Simulation summary

Crystal & Case & Method & Remark & r(N_ads–Ni_surf) [Å] & Minimum adsorbate–substrate bond length d(N–Al) [Å] & max. N-Al bond length (adsorbate-substrate) [Å] & Vertical offset Δz from the highest non-H atom of the pre-adsorption surface [Å] \\
\hline
clean (110)-oriented NiAl surface & N atom (bonded to 2 Ni and 3 Al of the surface) of reacted NF3 (split into N (on Al and Ni) and 3 × F (on Al)), areal coverage of 1.08 per square nanometer & r2SCAN+rVV10 & other products may be lower & 1.86 & 1.91 & 2.05 & 0.1 \\